Computed values

rhombohedral TaO (R-3m), on the lattice of VO / LDA+SOC / lowest optical phonon at the zone centre (negative if imaginary) 474.1 cm⁻¹
Ti4N (Cmmm) / TPSS / volume 14.4 Å³ per atom
Sr2OTe (P4/nmm) / DFT-PBEsol (remark: without LO-TO splitting) / top optical phonon 395 cm⁻¹
tetragonal CuRh2Hf3 (P4/mmm) / DFT-PBEsol (remark: without LO-TO splitting) / top optical phonon 160 cm⁻¹
orthorhombic Zn2MgTe3 (Cmc21) / DFT-PBEsol (remark: doubtful) / mean lattice thermal conductivity at 300 K 9.146 W/(m K) / mean lattice thermal conductivity at 300 K with a single isotope of each element 9.409 W/(m K)
PtPdNi2Si2 (P4mm) / DFT-PBEsol / elastic constant C33 387.7 GPa / elastic constant C44 76.11 GPa / Drude plasma energy (mean over directions) 3.585 eV / Drude plasma energy (in the basal plane) 3.752 eV / Drude plasma energy (along c) 3.226 eV / resistivity times mean free path, ρλ (mean over directions) 27.32 10⁻¹⁶ Ω m²
tetragonal AlCa2LiO4 (I-42m) / AM05 / volume 14.1 Å³ per atom
rhombohedral SnPb4Se3Te2 (R3m) / PET-OMat-S (machine-learned potential) / lowest optical phonon at the zone centre (negative if imaginary) -25.16 cm⁻¹
Nb4Cu3 (P6/mmm) / DFT-PBEsol / density of states within about 0.2 eV of the Fermi level 0.912 states/eV per atom / shear modulus (Hill average) 74.82 GPa / Young's modulus (Hill average) 198.2 GPa / elastic constant C11 284.2 GPa / elastic constant C12 167.6 GPa / elastic constant C13 102.7 GPa
tetragonal AlPd6Y (P4/mmm) / DFT-PBEsol / volume 15.5 Å³ per atom
hexagonal ZnLiAs (P63/mmc) / PET-OMAD-S (machine-learned potential) / lowest optical phonon at the zone centre (negative if imaginary) -100.7 cm⁻¹
tetragonal MgBaAsBr (P4/nmm) / DFT (r2SCAN) (remark: without LO-TO splitting) / top optical phonon 270 cm⁻¹
tetragonal SnMgPb2Te4 (P4mm) / TPSS (remark: doubtful: it includes the strain energy of another functional's geometry) / energy of formation -0.48 eV per atom
2H-SiC (P63mc) / DFT-PBEsol / lowest optical phonon at the zone centre (negative if imaginary) 253.4 cm⁻¹ / mean lattice thermal conductivity at 300 K 492.4 W/(m K) / lattice thermal conductivity across the c axis at 300 K 510.9 W/(m K) / lattice thermal conductivity along the c axis at 300 K 455.4 W/(m K) / mean lattice thermal conductivity at 300 K with a single isotope of each element 558.0 W/(m K) [expt.: SiC (4H, P63mc): thermal conductivity 345 W/(m K) (single crystal, along c, 300 K, semi-insulating); SiC (hexagonal α, P63mc): thermal conductivity 490 W/(m K) (single crystal, in the basal plane, 298 K); SiC (phase not stated): thermal conductivity 4.9 W/(cm K) (substrate)]
Ca2AlF8 (C2/m), +3% shear strain between [100] and [010] / DFT-PBEsol / lowest optical phonon at the zone centre (negative if imaginary) 99.54 cm⁻¹
trigonal MoNbSe3Te (P3m1) / r²SCAN+D3(BJ) / lowest optical phonon at the zone centre (negative if imaginary) 23.45 cm⁻¹
Sc4As3S (Cmmm) / DFT-PBEsol / bulk modulus 96 GPa
orthorhombic Cs3H2F (Fmmm) / DFT-PBEsol / mean electronic relative permittivity 3.027 / long-wavelength refractive index (mean over directions) 1.740
rhombohedral NiIr4 (R-3m), -2% biaxial strain in the (0001) plane / DFT-PBEsol / volume 13.1 Å³ per atom
trigonal BiSnIn2Pd (P3m1), on the lattice of CuIn2SnBi / DFT (r2SCAN) / mean distance to the nearest neighbour 2.794 Å / mean distance from the Pd site to its 7 nearest neighbours 2.781 Å
monoclinic ordered KNa0.5Li0.5ZnO2 (Cm) / DFT-PBEsol / shear modulus (Hill average) 24.39 GPa / Young's modulus (Hill average) 59.97 GPa / Poisson's ratio (Hill average) 0.229 / longitudinal speed of sound in a polycrystal 4.446 km/s / transverse speed of sound in a polycrystal 2.635 km/s
tetragonal Al8NiSc2 (P4/mmm) / MACE-MPA-0 (machine-learned potential) / volume 16.6 Å³ per atom
orthorhombic Rb3Br2Cl (Cmcm) / SevenNet-l3i5 (machine-learned potential) / volume 42.0 Å³ per atom
cubic HgNb3 (Pm-3n) / HISS / calculated band gap 0.00 eV